(011)-oriented In3AsO7 surface (#20) by DFT (r2SCAN) → surface energy per unit area 1.06 J/m^2
RbCuTe3 (P21/c), (100) surface by r2SCAN+rVV10 (remark: may be polar) → surface energy per unit area 0.25 J/m^2
(101)-oriented AgCdGaTe3 surface (#20) by r2SCAN+rVV10 → surface energy per unit area 0.39 J/m^2
CuSi (Immm), (110) surface by DFT (PBEsol) → surface energy per unit area 1.04 J/m^2
(502)-oriented LaPtSi surface (#198) by DFT (r2SCAN) → surface energy per unit area 1.27 J/m^2
PdGeSb (P21/c), (100) surface by RPBE → surface energy per unit area 0.52 J/m^2
pyrochlore Lu2Hf2O7 (Fd-3m), (211) surface by DFT (r2SCAN) → surface energy per unit area 1.73 J/m^2
(101)-oriented K3GdBr6 surface (#5) by r2SCAN+rVV10 (remark: perhaps lowered by a distortion) → surface energy per unit area 0.20 J/m^2
(11-1)-oriented AsN9 surface (#14) by r2SCAN+rVV10 → surface energy per unit area 0.19 J/m^2
(011)-oriented Y3Au4Al7 surface (#71) by DFT (r2SCAN) → surface energy per unit area 1.27 J/m^2
(010)-oriented LaGaTe2 surface (#63) by r2SCAN+rVV10 → surface energy per unit area 0.49 J/m^2
(101)-oriented Mg2HgCdSe4 surface (#121) by DFT (r2SCAN) → surface energy per unit area 0.53 J/m^2
(230)-oriented ordered CdSe0.75S0.25 surface (#31) by r2SCAN+rVV10 → surface energy per unit area 0.46 J/m^2
(0001)-oriented SrCu2Ga surface (#166) by DFT (r2SCAN) → surface energy per unit area 0.86 J/m^2
(311)-oriented Y2CuO4 surface (#64) by DFT (r2SCAN) (remark: may be polar) → surface energy per unit area 1.36 J/m^2
(110)-oriented LiMgPtAl surface (#216) by DFT (PBEsol) → surface energy per unit area 1.24 J/m^2
europium(III) iodide (EuI3) (#63), (041) slab by r2SCAN+rVV10 → surface energy per unit area 0.17 J/m^2
(10-10)-oriented Zn3GaO3N surface (#156) by DFT (r2SCAN) (remark: may be polar) → surface energy per unit area 1.42 J/m^2
(331)-oriented Sc6Mg2C surface (#225) by DFT (r2SCAN) → surface energy per unit area 1.33 J/m^2
(210)-oriented full-Heusler Co2FeAl surface by RPBE → surface energy per unit area 2.37 J/m^2
(112)-oriented TiVC surface (#122) by DFT (PBEsol) → surface energy per unit area 3.04 J/m^2
Ca3Au5 (P-62m), (21-31) surface by DFT (r2SCAN) → surface energy per unit area 0.82 J/m^2
(001)-oriented Fe5Pt surface (#65) by DFT (r2SCAN) → surface energy per unit area 2.38 J/m^2
CoSn15Te16 (P1), (010) surface by r2SCAN+rVV10 → surface energy per unit area 0.41 J/m^2